Simulation summary

| formula | symmetry | system | theory | mean NN distance [Å] | mean distance d_avg of the 12 nearest atoms from the Zn site [Å] |
|---|---|---|---|---|---|
| AuZn3 | P-6m2, No. 187 | constrained to the AuCu3 lattice | DFT (PBEsol) | 2.589 | 2.652 |